Computed values

orthorhombic LaMg2Ru [Cmcm], (010) slab by DFT-r2SCAN => electron work function 2.6 eV
CaMg4O5 [R-3m] by DFT-r2SCAN => ρ 3.56 g/cm³, ΔE vs. competing phases 64 meV per atom, E_coh 5.27 eV per atom
rhombohedral Ni3Ga3Al [R3m] by DFT-r2SCAN => shear modulus 52 GPa, Young modulus 141 GPa
type-I clathrate Ge [Pm-3n], (111) surface by DFT-r2SCAN => ionization potential (IP) 5.1 eV; vs experiment: Ge (phase not stated): ionisation energy = 4.8 eV (single crystal, (111) face, cleaved surface, cube-law extrapolated threshold, photoelectric yield threshold)
monoclinic Re2TcI9 [P2_1/m], (010) slab, slab: large by the study of adsorption in HSE06 (starting from r²SCAN+rVV10's structures) => ΔE_ads(CO) at the HSE06 level -0.42 eV
monoclinic LiTlBa2Mg4W2O8(PO4)4 [C2/m] by r²SCAN+rVV10 => ρ 4.75 g/cm³, ΔE vs. competing phases 129 meV per atom, E_coh 5.62 eV per atom
4H-silicon carbide by r²SCAN+rVV10 => calculated band gap 2.6 eV; vs experiment: band gap = 3.25 eV (4H, indirect)
tetragonal Sc2MgHfAs4 [I4/mmm] by DFT-r2SCAN => total magnetic moment per atom 0.0 Bohr magnetons per atom
orthorhombic Cu3PSe2S2 [Pmn2_1] by DFT-HSE06 => heat of formation -0.3 eV per atom
trigonal K4MgCrMo2O12 [P-3] by DFT-r2SCAN => average volume per atom 17 Å^3/atom
G-phase Sc6Ni16Ge7, (100) slab by DFT-r2SCAN => E_surf 1.9 J/m^2
monoclinic Bi3Mn2SbSeS7 [Cm] by DFT-HSE06 => calculated band gap 1.7 eV